First-principles data

| Formula | Case | Theory | Mean length of the bonds involved in the stretch [Å] | Bond-projected interatomic force constant in Cartesian coordinates [eV/Å²] |
|---|---|---|---|---|
| (101) surface of α-cristobalite SiO2 with 4.9 Q³ silanols/nm² | band of the antisymmetric Mo-Cl stretch of Cl bonded to Mo (the lower in wavenumber of 2 such; one mode per cell) at the reacting site before the step O-MoCl4* + AlMe3 → O-MoMeCl3* + AlMe2Cl (earlier: MoCl5 binds at O-H and loses Cl as HCl), lateral cell size 1.6 nm² | r2SCAN+rVV10 | 2.293 | 11.0 |